DFT (PBE) gives a sheet of Hf2ZrSeS5 (remark: doubtful: it includes the strain energy of another functional's geometry) a ΔE_mix vs. isostructural 2D Hf2ZrSe6 and 2D Hf2ZrS6 of 1.252 meV per atom.